Calculated properties

According to DFT-r2SCAN, Zn<sub>7</sub>Cu (P-6m2) has a states at the Fermi level of 0.16 per eV per atom.